1. HfF4(100), reaction Hf* + F* + NH3(g) → Hf(NH2)* + HF(g) at a top Hf atom (originally bonded to 6 F), 1.52 nm² cell: HSE06-D3(BJ)//r²SCAN+rVV10 (remark: not checked against measurements) reaction energy of the ligand's uptake 0.65 eV
2. NiF2(110), reaction Ni(hfac)* + F* + Hhfac(g) → Ni(hfac)2* + HF(g) at a top Ni atom (originally bonded to 5 F), 1.20 nm² cell: r²SCAN+rVV10 (remark: not checked against measurements; crowded by its periodic images) reaction energy of the ligand's uptake 0.30 eV
3. (10-14) NiCl2 with one additional NiCl2 unit, reaction Ni* + Cl* + H2(g) → NiH* + HCl(g) at the added Ni atom (originally bonded to 4 Cl), 1.44 nm² cell: HSE06-D3(BJ)//r²SCAN+rVV10 (remark: not checked against measurements; another spin state is close in energy; its electronic state is in doubt) reaction energy of the ligand's uptake 1.47 eV
4. six-coordinated surface site of GaF3(01-12), reaction Ga* + F* + C2H6(g) → Ga(C2H5)* + HF(g) at a top Ga atom (originally bonded to 6 F), 2.01 nm² cell: rev-vdW-DF2//r²SCAN+rVV10 (remark: not checked against measurements; a state may be metastable) reaction energy of the ligand's uptake 0.59 eV
5. LaCl3(10-10) surface, reaction La* + Cl* + HCOOH(g) → La(HCOO)* + HCl(g) at a top La atom (originally bonded to 8 Cl), 1.96 nm² cell: HSE06-D3(BJ)//r²SCAN+rVV10 (remark: not checked against measurements) reaction energy of the ligand's uptake -0.28 eV
6. F-covered monoclinic HfO2(-111), 18.3 F atoms/nm², reaction Hf(OCH3)* + F* + CH3OH(g) → Hf(OCH3)2* + HF(g) at a top Hf atom (originally bonded to 6 F; already out on the surface, 6.3 Å from its lattice site), in a rebuilt form of the surface, 1.31 nm² cell: ωB97M-V//r²SCAN+rVV10 (remark: not checked against measurements; includes a rearrangement of the surface; the surface has many rebuilt forms, and lower ones may exist; the surface is metastable, as it has a lower form) reaction energy of the ligand's uptake 0.14 eV
7. a-SiO2 carrying 1.4 free OH nm⁻², reaction Si(HCOO)* + HCOOH(g) → Si(HCOO)2* + H* (on O) at a top Si atom (originally bonded to 4 O), 1.45 nm² cell: HSE06-D3(BJ)//r²SCAN+rVV10 (remark: not checked against measurements; a state may be metastable; another Si also takes a fifth neighbour, which the equation doesn't show; one patch of a glass that a learned potential made; the site is in a strained three-membered ring; the surface is metastable, as it has a lower form) reaction energy of the ligand's uptake -0.54 eV
8. (-111)-oriented β-ZrF4 surface, reaction Zr(NMe2)* + F* + HNMe2(g) → Zr(NMe2)2* + HF(g) at a top Zr atom (originally bonded to 6 F), 1.80 nm² cell: RPBE//r²SCAN+rVV10 (remark: not checked against measurements; a state may be metastable) reaction energy of the ligand's uptake 1.99 eV
9. AgCl(100), reaction Ag* + TMEDA(g) → Ag(TMEDA)* (TMEDA = tetramethylethylenediamine) at a top Ag atom (originally bonded to 4 Cl), 1.81 nm² cell: rev-vdW-DF2//r²SCAN+rVV10 (remark: not checked against measurements; the whole slab distorted, so it may not be the real surface) reaction energy of the ligand's uptake -1.18 eV
10. (0001) surface of fluorinated α-Al2O3, 10.2 F atoms/nm², reaction Al* + THF(g) → Al(THF)* at a top Al atom (originally bonded to 3 F and 3 O), in a rebuilt form of the surface, 1.37 nm² cell: ωB97M-V//r²SCAN+rVV10 (remark: not checked against measurements; the surface has many rebuilt forms, and lower ones may exist) reaction energy of the ligand's uptake -2.33 eV
11. β-ZrF4(-111), reaction ZrBr3* + F* + SiBr4(g) → ZrBr4* + SiFBr3(g) at a top Zr atom (originally bonded to 6 F), 1.80 nm² cell: ωB97M-V//r²SCAN+rVV10 (remark: not checked against measurements; a state may be metastable) reaction energy of the ligand's uptake 0.29 eV
12. AlN(0001), with three F for every four top Al atoms, reaction Al* + F* + HCOOH(g) → Al(HCOO)* + HF(g) at a top Al atom (originally bonded to 3 N and 3 F), 1.33 nm² cell: r²SCAN+rVV10 (remark: not checked against measurements; the polar slab has an unscreened field) reaction energy of the ligand's uptake -1.58 eV
13. CaF2(111), reaction Ca* + TMEDA(g) → Ca(TMEDA)* (TMEDA = tetramethylethylenediamine) at a top Ca atom (originally bonded to 7 F), 1.52 nm² cell: HSE06-D3(BJ)//r²SCAN+rVV10 (remark: not checked against measurements) reaction energy of the ligand's uptake -1.07 eV
14. six-coordinate site of α-AlF3(01-12), reaction Al* + en(g) → Al(en)* (en = ethylenediamine) at a top Al atom (originally bonded to 6 F), 1.92 nm² cell: ωB97M-V//r²SCAN+rVV10 (remark: not checked against measurements) reaction energy of the ligand's uptake -3.91 eV
15. ZnF2(110), reaction Zn* + F* + H2O(g) → Zn(OH)* + HF(g) at a top Zn atom (originally bonded to 5 F), 1.65 nm² cell: RPBE//r²SCAN+rVV10 (remark: not checked against measurements) reaction energy of the ligand's uptake 0.10 eV
16. BaF2(111) surface, reaction Ba(C2H5)* + F* + C2H6(g) → Ba(C2H5)2* + HF(g) at a top Ba atom (originally bonded to 7 F), 1.48 nm² cell: r²SCAN+rVV10 (remark: not checked against measurements) reaction energy of the ligand's uptake 3.24 eV
17. LaF3(0001) surface, reaction La(acnac)2* + F* + Hacnac(g) → La(acnac)3* + HF(g) (acnac = 4-iminopent-2-en-2-olate) at a top La atom (originally bonded to 9 F), 1.33 nm² cell: rev-vdW-DF2//r²SCAN+rVV10 (remark: not checked against measurements; a state may be metastable; crowded by its periodic images) reaction energy of the ligand's uptake 1.34 eV
18. six-coordinated surface site of ScF3(100), reaction Sc(OCH3)2* + F* + CH3OH(g) → Sc(OCH3)3* + HF(g) at a top Sc atom (originally bonded to 6 F), 1.62 nm² cell: rev-vdW-DF2//r²SCAN+rVV10 (remark: not checked against measurements) reaction energy of the ligand's uptake 0.52 eV
19. F-covered bixbyite In2O3(111) with 3.4 F atoms per nm², reaction In(tfac)* + F* + Htfac(g) → In(tfac)2* + HF(g) (tfac = trifluoroacetylacetonate) at a top In atom (originally bonded to 3 O and 3 F), 1.78 nm² cell: rev-vdW-DF2//r²SCAN+rVV10 (remark: not checked against measurements; a state may be metastable) reaction energy of the ligand's uptake 0.61 eV
20. 5-fold site on the FeF3(01-12) surface, reaction Fe* + F* + CH4(g) → Fe(CH3)* + HF(g) at a top Fe atom (originally bonded to 5 F), 1.33 nm² cell: RPBE//r²SCAN+rVV10 (remark: not checked against measurements; its electronic state is in doubt) reaction energy of the ligand's uptake 1.38 eV
21. clean hexagonal La2O3(0001) surface, reaction LaCl3(NH3)* + NH3(g) → LaCl3(NH3)2* at a top La atom (originally bonded to 6 O), 1.20 nm² cell: RPBE//r²SCAN+rVV10 (remark: not checked against measurements; a state may be metastable) reaction energy of the ligand's uptake 0.18 eV
22. clean bixbyite Sc2O3(111), reaction Sc(acac)* + Hacac(g) → Sc(acac)2* + H* (on O) at a top Sc atom (originally bonded to 5 O), 1.67 nm² cell: r²SCAN+rVV10 (remark: not checked against measurements; a state may be metastable) reaction energy of the ligand's uptake -1.58 eV
23. CuBr(110) surface, reaction Cu* + Br* + Hhfac(g) → Cu(hfac)* + HBr(g) at a top Cu atom (originally bonded to 3 Br), 1.78 nm² cell: HSE06-D3(BJ)//r²SCAN+rVV10 (remark: not checked against measurements; a state may be metastable; the whole slab distorted, so it may not be the real surface) reaction energy of the ligand's uptake 1.36 eV
24. clean GeO2(110) (rutile), reaction Ge(acac)3* + Hacac(g) → Ge(acac)4* + H* (on O) at a top Ge atom (originally bonded to 5 O), 1.43 nm² cell: HSE06-D3(BJ)//r²SCAN+rVV10 (remark: not checked against measurements; crowded by its periodic images; sensitive to the slab's thickness) reaction energy of the ligand's uptake -0.26 eV